Calculated properties

Q: What does r²SCAN give for the (11-20) surface of ZrTi2 in P-6m2 (4.7 Å film)?
A: The surface energy γ is 1.83 J/m2.